Computed values

MoHfSe3Te (P3m1, no. 156)
functional: LDA
remark: doubtful: it includes the strain energy of another functional's geometry
formation enthalpy: -0.77 eV/atom

VW3Hf2C6 (P3m1, no. 156)
functional: SG4
formation enthalpy: -0.37 eV/atom

SnSiGe2 (Pmc21)
functional: r²SCAN
formation enthalpy: 0.07 eV/atom

Cu2ScYTe4 (P2/m, no. 10)
functional: AM05
remark: doubtful: it includes the strain energy of another functional's geometry
formation enthalpy: -0.80 eV/atom